Computed values

| compound | system | functional | remark | isotropic ²⁵Mg hyperfine coupling a [MHz] | axial ²⁵Mg hyperfine coupling b (A∥ = a + 2b) [MHz] |
|---|---|---|---|---|---|
| MgO | Mg-site Pt, charge 0, spin 1, about Oh symmetry, nucleus: Mg with 6 O at 2.10 to 2.12 Å, 2.99 Å from the atom with the most spin, mean of 12 alike | r²SCAN on HSE06 geometries | the isotropic part lacks core polarization | 0.38 | -0.12 |